Computed values

formula	space group	method	result
C₁₀H₁₂F₆O₆	P2₁/c	r²SCAN+rVV10	hole effective mass along [100] 21 m_e
CsIn₂Br₃	Pmc2₁	r²SCAN+rVV10 shifted to the HSE06 gap	computed energy difference ΔE (absorption onset minus band gap) 0.39 eV; photon energy at which the direct absorption coefficient reaches 10 μm⁻¹ 2.84 eV; coefficient of direct absorption for 589 nm light 0.00 per μm; maximum theoretical PV efficiency for a 0.5-micrometer-thick absorber (direct absorption only) 12.5 %